Computed values

Ge₃C (Imm2, #44) was studied in TPSS, where its density of states within about 0.4 eV of the Fermi energy equals 0.118 states/eV per atom and its ΔE_mix vs. P63/mmc Ge and P63/mmc C equals 389.5 meV per atom.

A neutral Vac_O center (next to 1 Hf and 2 Mo) in HfMoO₄ (Cmmm, #65) (supercell of 24 atoms) was studied in r²SCAN, where its net μ_spin per cell equals 8 Bohr magnetons and its largest on-site spin moment equals 1.243 Bohr magnetons.

Al substituting for Mg in MgIn7 (Fm-3m) (1 in 4) was studied in r²SCAN, where its substitution energy E_sub equals 0.94 eV.

the ordered In₀.₈Al₀.₂N(010) surface (Cm, #8) (d_slab = 3.4 Å) was studied in PBEsol (remark: doubtful: the cells may differ in a second way, such as a distortion that only some of them made, so their differences needn't come from the stated change), where its calculated band gap equals 1.06 eV.

Within SCAN+rVV10, a neutral B interstitial in V2Al (I4/mmm) (27-atom cell, Al-rich) (remark: doubtful: it includes the strain energy of another functional's geometry) is found to have a formation energy E_f of 0.72 eV.

A neutral Oᵢ center in Nb₆SnS₈ (P3̄, #147) (supercell of 30 atoms) was studied in vdW-DF-cx, where its density of states within about 0.4 eV of the Fermi energy equals 0.277 states/eV per atom.

Within rMS-RPBEl, the Ti₂GaSi₃(010) surface (Amm2, #38) (d_slab = 3.6 Å) is found to have a density of states within about 0.2 eV of the Fermi energy of 0.823 states/eV per atom.

Within PBEsol, beta-moly disilicide (P6₂22, #180) (remark: doubtful: two programs disagree under PBEsol) is found to have an extinction coefficient at 589 nm of 2.600.

the ZrIrAs(100) surface (Imm2, #44) (d_slab = 8.3 Å) was studied in vdW-DF-cx, where its calculated band gap equals 0.00 eV.

Within MEAM (force field), FeCo₄Ni (P3m1, #156) is found to have an isotropic shear modulus μ (Hill approximation) of 84.49 GPa, an isotropic Young's modulus in the Voigt–Reuss–Hill (VRH) scheme of 222.9 GPa, a single-crystal elastic constant C11 of 318.9 GPa, a single-crystal elastic constant C12 of 149.8 GPa, a single-crystal elastic constant C13 of 138.0 GPa and a single-crystal elastic constant C33 of 360.3 GPa.

MgCu₂I₄ (I4̄2m, #121) was studied in HSE06, where its mean atomic volume equals 33.7 Å³/atom.

A neutral Mgᵢ center in RbMg₄Bi₃ (P4/mmm, #123) (32-atom host supercell, chemical potentials taken from the elemental phases) was studied in HSE06 (remark: doubtful: it includes the strain energy of another functional's geometry), where its formation energy E_f equals 1.52 eV.

A neutral Fᵢ center in RaB₂PbO₆ (R3̄, #148) (30-atom host supercell, chemical potentials taken from the elemental phases) was studied in PBEsol, where its formation energy E_f equals -0.69 eV.

Within HISS, Ag₂SnS₂Te (Cmc2₁, #36) is found to have a calculated direct band gap of 1.614 eV and a hole effective mass (harmonic mean over directions) of 0.347 m_e.

the ScPdIn₂(110) surface (C2/m, #12) (d_slab = 6.7 Å) was studied in HSE06, where its WF equals 4.01 eV.

Within MACE-MPA-0 (machine-learned potential), AgCo₄MnTe₂Se₆ (R3m, #160) is found to have a formation energy of -0.28 eV/atom.